Simulation summary

When trigonal As1 In6 N5 (space group P31m) (-2.4% uniaxial strain along [11-20], other dimensions held) is calculated with PET-OMAD-S (machine-learned potential), the strain-induced change in total energy is 5.612 meV atom⁻¹ and the axial stress under uniaxial loading (tensile positive) is -4.379 GPa.

We ran PET-OMat-S (machine-learned potential) on Ni2Pt7 (space group Fmmm) and found that its minimum optical phonon frequency ω_min at the Γ point (imaginary modes negative) is 77.23 cm-1.